Computed values

amorphous As22Ge15Te63 / r2SCAN+rVV10 (remark: a learned potential made the glass; this method failed its lab check; its conductivities tend to be low) / Allen–Feldman thermal conductivity κ_AF at T = 600 K: 0.130 W/m·K